Computed values

Q: What does HSE06-D3(BJ)//r²SCAN+rVV10 give for the reaction Hf(NMe2)* + 3 F* → Hf vacancy + HfF3(NMe2)(g) at a top Hf atom (originally bonded to 5 F and 1 O) on am-HfO2 with 6.7 F per nm² of surface (1.19 nm² surface cell) (remark: not checked against measurements; one patch of a glass that a learned potential made; the surface is metastable, as it has a lower form)?
A: The desorption energy of the etch product is 4.37 eV.